When AlB2-type NbB2 (space group P6/mmm, #191) (biaxially strained by -1.6% in the (10-10) plane) is calculated with PET-OMAD-S (machine-learned potential) (remark: without LO-TO splitting), the highest zone-center phonon is 812 cm-1.

When ordered Sr2Zn0.5Mg0.5 (space group P4/mmm, #123) is calculated with r2SCAN meta-GGA (remark: without LO-TO splitting), the highest zone-center phonon is 170 cm-1.